Computed values

Formula; System; Method; Remark; Result
amorphous In-Ga oxide (In:Ga = 3:1); 18 Ga atoms, defect-free, quenched sample 1; r2SCAN with semicore states; "such values missed their lab check; a learned potential made the glass"; "mean abs(C_Q) of Ga-71 over all sites 19.1 MHz; ⁷¹Ga QCC C_Q (mean magnitude over the 8 atoms with oxygen coordination number 4) 22.4 MHz; ⁷¹Ga QCC C_Q (mean magnitude over the 10 atoms with oxygen coordination number 5) 16.5 MHz"
reduced-density amorphous InGaZnO4 (ρ = 5.53 g cm⁻³); 24 Ga atoms, pristine structure from quench run 2; r2SCAN with semicore states; "such values missed their lab check; a learned potential made the glass"; "mean abs(C_Q) of Ga-71 over all sites 18.5 MHz; ⁷¹Ga QCC C_Q (mean magnitude over the 18 atoms with oxygen coordination number 4) 18.2 MHz; ⁷¹Ga QCC C_Q (mean magnitude over the 6 atoms with oxygen coordination number 5) 19.2 MHz"